Simulation summary

| Compound | Space group | System | Method | Remark | Result |
|---|---|---|---|---|---|
| the product complex of the gas-phase ligand exchange Al(C2H5)3 + Si2H6 → AlH(C2H5)2 + CH3CH2SiH2SiH3 | - | singlet | PBE0-D3(BJ)//ωB97X-D3(BJ) | not checked against measurements | ΔH_298 with respect to the isolated reactants -38.3 kJ mol⁻¹ |
| polar tetragonal (P4mm) PbTiO$_{3}$(001) slab between the (001) faces of two short-circuited silver electrodes | - | 17 cation planes thick, ending in TiO2, fcc Ag strained to fit the film, abrupt single-domain model | RPBE on r²SCAN+rVV10 geometries | the same calculation in r2SCAN+rVV10 missed its lab check; the electrode is strained by up to 5.0%; carriers spilled into the film in r2SCAN+rVV10, so barriers and fields reflect a pinned band edge, not the interface; includes any change in the interface's bonding | n-type SBH difference between polarization states (away from minus toward the electrode) 1.10 eV |
| monoclinic HfO2(010) between Mo(110) electrodes with 5.6 more O per nm² | - | O atom (bonded to 4 Hf at 2.12 to 2.40 Å; 2.2 Å from the defect's centre; 4.0 Å into the monoclinic HfO2(010) from the electrode's outer plane) at an O vacancy (1.9 Å into the monoclinic HfO2(010) from the electrode's outer plane) in a stack | PBEsol ΔSCF on r²SCAN geometries | atoms' shifts narrowly missed their lab check; one small model of the interface; the shift's zero is unsure by a few tenths of an eV | ΔE$_{B}$(O 1s) with respect to the mean E$_{B}$ 3 to 5.5 Å from the metal in monoclinic HfO$_{2}$(010) without the defect 0.25 eV; initial-state binding-energy shift ΔE$_{init}$ of O 1s w.r.t. the site average in pristine m-HfO$_{2}$(010) at a distance of 3 to 5.5 Å from the metal 0.39 eV; core-hole screening contribution to the O 1s BE shift, referenced to the average over sites 3–5.5 Å from the metal in defect-free m-HfO$_{2}$(010) -0.14 eV |
| a shorted capacitor of wurtzite Al0.67Sc0.33N (0001) between Al(111) electrodes | - | 16 cation planes thick, ordered alloy with zigzag chains of the rarer cation, fcc Al strained to fit the film, abrupt single-domain model, planes counted from the interface that the polarization points away from | r²SCAN+rVV10 | not checked against measurements; an electrode reconstructed | cation–anion polar displacement along the film normal in cation plane 7 0.51 angstrom; cation–anion polar displacement along the film normal in cation plane 8 0.51 angstrom; cation–anion polar displacement along the film normal in cation plane 9 0.51 angstrom; cation–anion polar displacement along the film normal in cation plane 10 0.51 angstrom; cation–anion polar displacement along the film normal in cation plane 11 0.51 angstrom; cation–anion polar displacement along the film normal in cation plane 12 0.51 angstrom |
| beta-Si3N4 | P63/m | Ge on Si's site next to a vacancy of N, on the N site with 3 Si neighbours at a mean 1.73 Å, net spin 1 μB at charge 0 and 0 μB at charge -1, in a metastable form at charge -1 | DD-r²SCAN + one-dimensional multiphonon theory with HSE06 coupling | other routes probably dominate; such values missed their lab check badly, and real capture can be far faster | direct NMP hole capture cross section, 300 K, charge state -1 2.9e-24 cm² |
| 3R-molybdenum disulfide | - | point defect $\mathrm{Sn_{S}}$, 3a site, CN = 3 (Mo), d$_{avg}$ = 2.40 Å | r²SCAN+rVV10 with HSE06 band edges | - | zero-phonon line energy E$_{ZPL}$ for capture of an electron by the defect with charge 0 0.82 eV; structural relaxation energy after a defect of charge 0 captures an electron 0.10 eV; mean phonon energy ħω for electron capture at q = 0 25 meV; Huang–Rhys factor S (lower bound, electron capture, q = 0) 4.0; classical barrier height E$_{b}$ for radiationless electron capture at defect charge 0 1.25 eV; emission FWHM at 300 K for electron capture in charge state 0 0.18 eV |
| clean Ga-adatom GaN(000$\bar{1}$)-(2×2) surface | - | reaction Ga(CH3)3(g) → Ga(CH3)2* + CH3* (dissociative adsorption; Ga(CH3)2 goes to the N rest atom and CH3 to the Ga adatom) at an adatom and the nearest rest atom (bare Ga and bare N), lateral cell area of 1.05 nm² | r²SCAN+rVV10 | - | new Ga-N bond length in the product 1.89 angstrom; new C-Ga bond length in the product 1.95 angstrom |
| the reaction Al(CH3CH(CH3)O)(CH3)* → Al(CH3CH(CH3)O)* + CH3* on Al-terminated Al3Ti(110) | - | - | harmonic transition-state theory on optB88-vdW//rev-vdW-DF2 | the same calculation in rev-vdW-DF2 missed its lab check on barriers | log10 k$_{f}$(200 °C) in s⁻¹ 3.0; log10 k$_{f}$(300 °C) in s⁻¹ 4.7; log10 k$_{f}$(400 °C) in s⁻¹ 5.9; log10 of the reverse rate constant in s⁻¹ at 300 °C, per site at unit coverages 12.2 |
| clean W(110) surface | - | O atom (in ClMoO2; bonded to Mo, and to 2 W of the surface) of the adsorbed product of the step MoO2Cl2 → MoO2Cl* + Cl*, θ = 0.88 nm⁻² | r²SCAN ΔSCF on r²SCAN+rVV10 geometries | its lab check passed, but had no case like this; the product may have lower forms | O 1s BE (vs. E$_{F}$, one-point calibration to experiment) 530.59 eV |
| silicon (Si) | - | point defect $\mathrm{Au_{i}}$, overall spin moment 1 μB when the defect charge is 0, 0 μB when it is -1, metastable arrangement when it is 0 | HISS | one charge is never the lowest (negative U); the carrier changes its orbital on the way; one vibration describes it poorly; from an extrapolated curve; such barriers missed their lab check, and real ones can be far lower | nonradiative electron capture barrier in the Marcus approximation, charge state 0 before capture 0.01 eV |
| wurtzite AlN alloyed with Zn and Si at 8.33% and 8.33% of the cation sites, respectively | - | (0001) monodomain film, in-plane biaxial strain -1%, a single quasi-random Al$_{40}$Zn$_{4}$Si$_{4}$N$_{48}$ configuration | r²SCAN+rVV10 | not checked against measurements | elastic stiffness constant C$_{11}$ 415 GPa; elastic stiffness constant C$_{12}$ 154 GPa; elastic stiffness constant C$_{13}$ 110 GPa; elastic stiffness constant C$_{33}$ 409 GPa; elastic stiffness constant C$_{44}$ 113 GPa |
| single Sb atom on freestanding 1H-MoS$_{2}$ monolayer with two adjacent S vacancies in the top S layer | - | - | r²SCAN+rVV10 | this method missed its lab check | binding energy at the most stable site, relative to the free atom (positive = bound) 3.25 eV; ΔE$_{TS}$ for atom permeation, referenced to the gas-phase atom 3.09 eV; lowest-energy-site energy with respect to bulk antimony -0.46 eV; transition-state energy of through-layer migration, bulk antimony as reference 5.88 eV; energy relative to an adatom on the pristine sheet at its deepest site -2.97 eV; saddle-point energy for permeation through the sheet, relative to an adatom on the pristine sheet 3.37 eV |
| alumina (Al$_{2}$O$_{3}$) | - | O primary knock-on atom (PKA), α-Al2O3 structure type, 4 coordinating Al atoms, supercell of 190 atoms at 0 K, launched along [1 -0.64 -0.36 -0.5] with 32.6 eV of kinetic energy, 54° from the vector to a coordinating atom, O atom 2.6 Å ahead lying 0.7 Å off the recoil line, individual trajectory | HSE06 on r²SCAN geometries | not checked against measurements | trajectory's peak potential energy above that of the defect-free crystal 25.82 eV |
| beta-Ga2O3 | C2/m | Ge on Ga's site next to interstitial O, in its lowest form at each charge | r2SCAN | not checked against measurements | Ω$_{rel}$ for q = -1 with E$_{F}$ at the valence-band maximum 10.9 Å³; V$_{rel}$ (q = -1, E$_{F}$ = CBM) 3.7 Å³; slope of defect formation energy vs. (001) biaxial tensile strain, charge state -1, Fermi level at VBM -169 meV/%; first derivative of the defect formation energy with respect to tensile strain, [100] uniaxial stress, q = -1, Fermi level pinned at the top of the valence band -3 meV/% |
| amorphous InGaZnO4 (cooled at 270 K/ps) | - | O atom (bonded to 2 In and 2 Zn; 3.12 Å from the defect) at an O vacancy (charge 0; the missing O was bonded to 1 In and 2 Zn; nearest metals Zn at 1.4 Å, In at 1.7 Å, Zn at 1.8 Å, In at 3.2 Å and Zn at 3.5 Å) | r2SCAN | not checked against measurements; a learned potential made the glass; the structure isn't a minimum in HSE06; with the core hole its sign may differ | ΔE$_{B}$(O 1s, initial state) with respect to the pristine-film O average -0.19 eV; ΔE$_{B}$(O 1s, initial state) with respect to the same site in the defect-free cell 0.04 eV |
| gas-phase reaction Sn(NEt2)4 + HF → SnF(NEt2)3 + HNEt2 | - | - | ωB97M-V//PBE0-D3(BJ) | not checked against measurements | heat of reaction at 298 K (ΔH, negative if exothermic) -75.9 kJ mol⁻¹; Gibbs free energy of reaction at 298 K and 1 bar -97 kJ mol⁻¹; Gibbs free energy of reaction at 500 K and 1 bar -110 kJ mol⁻¹; Gibbs free energy of reaction at 700 K and 1 bar -122 kJ mol⁻¹ |
| the reaction Al(CH3)Cl* → AlCl* + CH3* on Al-terminated γ-TiAl(110) | - | - | harmonic transition-state theory on optB88-vdW//rev-vdW-DF2 | the same calculation in rev-vdW-DF2 missed its lab check on barriers | log10 k$_{f}$(200 °C) in s⁻¹ 7.8; log10 k$_{f}$(300 °C) in s⁻¹ 8.6; log10 k$_{f}$(400 °C) in s⁻¹ 9.1; log10 of the reverse rate constant in s⁻¹ at 300 °C, per site at unit coverages 11.1 |
| N DB (backed by 2 Si) near the Si(110)/nitrided SiO$_{2}$ interface | - | d = 0.2 Å into Si from interface 2, ε$_{F}$ at E$_{V}$ of Si, vs. H$_{2}$ molecules | r2SCAN | one site in one model; the defect moves or rebonds away from this site; not checked against measurements | E$_{f}$ from the H-passivated site, q = +1 0.68 eV; E$_{f}$ from the H-passivated site, q = 0 1.01 eV |
| coherently strained Ru on Au(110) | - | θ = 2 ML | r²SCAN+rVV10 | - | E$_{vac}$ − E$_{F}$ 4.83 eV; minimum first-layer–substrate Au distance 2.97 angstrom; QTAIM (Bader) charge per atom of the first layer 0.11 e; magnitude of the Hirshfeld spin moment per top-layer atom 1.08 μ_B; top-layer ε$_{d}$ relative to E$_{F}$ -1.29 eV |
| gas-phase dissociation CuCp(CNMe)⁺ → CuCp⁺ + CNMe | - | CNMe: methyl isocyanide | ωB97M-V//ωB97X-D3(BJ) | not checked against measurements | ΔE$_{diss}$(0 K) 2.60 eV |
| Si(NH$_{2}$)$_{3}$-NHSi(NH$_{2}$)$_{3}$ + H2O reaction in aqueous solution (Si–N cleavage, silicon nitride cluster model) | - | +3 explicit H2O, pure H2O, associative | ωB97M-V/C-PCM//B3LYP-D4 | this method missed its lab check | Gibbs free energy of the reactant complex relative to the separated reactants at 25 °C 18.8 kJ mol⁻¹; G$_{rel}$ of the 1st TS (forming Si–O bond, 25 °C, zero at separated reactants) 76.1 kJ mol⁻¹; G(first intermediate, adduct) − G(separated reactants) at 25 °C 8.1 kJ mol⁻¹; G(TS2, 2 H transfers) − G(separated reactants) at 25 °C 44.4 kJ mol⁻¹; Gibbs free energy of the second intermediate (adduct) relative to the separated reactants at 25 °C 24.9 kJ mol⁻¹; G$_{rel}$ of the 3rd TS (Si-N bond-breaking step, T = 25 °C, zero at isolated reactants) 43.3 kJ mol⁻¹ |
| gas-phase dissociative ionization e⁻ + SiMe2(CF3) → SiMe2⁺ + CF3 + 2 e⁻ | - | - | PBE0-D3(BJ)//ωB97X-D3(BJ) | not checked against measurements | E$_{th}$ (thermochemical, 0 K) 10.31 eV |
| the gas-phase ligand exchange Ru(C2H5)Cp(CO)2 + AlH(CH3)2 → RuHCp(CO)2 + Al(C2H5)(CH3)2 | - | - | transition-state theory with Eckart tunneling on PW6B95-D3(BJ)//ωB97X-D3(BJ) | not checked against measurements | log10(k$_{∞}$/cm³ molecule⁻¹ s⁻¹) at 100 °C -29.7; log10(k$_{∞}$/cm³ molecule⁻¹ s⁻¹) at 200 °C -26.7; log10(k$_{∞}$/cm³ molecule⁻¹ s⁻¹) at 300 °C -24.7; log10(k$_{∞}$/cm³ molecule⁻¹ s⁻¹) at 400 °C -23.3 |
| aqueous-phase hydrolysis of the Ge-Si linkage by water in the Ge(GeH$_{3}$)(SiH$_{3}$)(OH)-SiH$_{3}$ cluster representing SiGe | - | 3 additional explicit water molecules, pure water, direct pathway without an adduct, not the lowest path found | LC-ωPBE-D3(BJ)/SMD//B3LYP-D4 | this method missed its lab check; rough, as a constrained structure stands in for a saddle; ωB97M-V's barriers for Ge and SiGe are far above those from measured etch rates | Gibbs free energy barrier at 25 °C (largest rise from the reactants or any preceding minimum) 181.7 kJ mol⁻¹ |